At the HSE06 level, orthorhombic Al₂Rh₃IrW₂ (Cmcm) shows a N(E) within ~0.4 eV of E_F of 0.223 states/eV per atom.